{"formula": "AlHf2N", "sg": "R-3m, No. 166", "xc": "r2SCAN meta-GGA", "⟨V_Bader⟩(Hf) [Å^3]": 14.4, "⟨V_Bader⟩(Al) [Å^3]": 22.4, "⟨V_Bader⟩(N) [Å^3]": 11.6}